La2Rh4AuAs3 (space group P-4m2), neutral Rh vacancy (site 3 of 3), 30-atom cell, from the pure elements
functional: hybrid DFT (HSE06)
remark: doubtful: it includes the strain energy of another functional's geometry
formation energy: -0.18 eV

tetragonal Co-Cu-Ag-Al compound Co<sub>2</sub>CuAg<sub>4</sub>Al (space group P4mm, no. 99)
functional: BEEF-vdW
density of states within about 0.4 eV of the Fermi level: 0.726 states/eV per atom
largest spin moment on one atom: 1.795 μB

orthorhombic ZnWSe<sub>4</sub> (zinc tungsten selenide) (space group Pnc2, no. 30)
functional: hybrid DFT (HSE06)
remark: doubtful: it includes the strain energy of another functional's geometry
formation energy: -0.18 eV/atom

monoclinic CaBi<sub>2</sub>O<sub>4</sub> (calcium bismuth oxide) (space group C2/m, no. 12), Mg<sub>Bi</sub> defect, 1 out of 8
functional: r2SCAN+rVV10
substitution energy: -0.83 eV

Cs<sub>2</sub>LiFeCl<sub>6</sub> (cesium lithium iron chloride), (110) thin film, around 14 angstroms thick, outermost chlorine swapped out for iodine
functional: HISS
calculated band gap: 0.00 eV

trigonal ordered Ga<sub>0.5</sub>Al<sub>0.5</sub>P (space group P3m1, no. 156), Si<sub>P</sub> defect (site 5 of 8), 1 out of 24
functional: DFT (r2SCAN)
lattice constant a: 3.853 Å
lattice constant c: 25.49 Å
mean distance from the doped site to its 4 nearest neighbours: 2.386 Å
change in volume per atom: 0.354 %

tetragonal Mn-Fe-Ni compound MnFe<sub>2</sub>Ni (space group I4/mmm, no. 139)
functional: PBEsol+DMFT
largest lasting moment of a d shell in the paramagnet: 1.588 μB
largest instantaneous moment of a d shell: 2.546 μB
mass enhancement of the quasiparticles: 2.893

trigonal HgSnS (mercury tin sulfide) (space group P3m1, no. 156), (11-20) slab, 9.9 Å thick layer
functional: DFT (r2SCAN)
remark: doubtful: the reference from which the result counts may be unsound
surface energy: 0.09 J/m2